Calculated properties

At the r²SCAN+rVV10 level, tetragonal Sr2ScIrSb2 [P-4m2] shows a volume of 26.6 Å³ per atom.
According to r²SCAN, (Cd, O)-codoped GaSe (10^16 and 10^16 cm⁻³, respectively) grown at 900 °C and an anion share of 1 has a log10 of the holes per cm³ of 15.96, an acceptor level of 0.124 eV, a log10 of the solubility per cm³ of 18.03 and a supersaturation of -0.549 eV.
At the DFT (r2SCAN) level, monoclinic KLuBr4 [P2/c] shows a volume of 36.7 Å³ per atom.
According to DFT (r2SCAN), orthorhombic Ca2ErCu3 [Amm2] has a volume of 23.2 Å³ per atom.